Computed values

Hg1 Mg1 Se1 Te1 in Pmm2, point defect V_Hg (q = 0), supercell size: 32 atoms, reference: pure elements
functional: HSE
remark: doubtful: it includes the strain energy of another functional's geometry
defect formation energy: 2.91 eV

Ge1 Nb3 Si2 V3 in P-62m
functional: optPBE-vdW
net magnetic moment μ: 0.33 μB per atom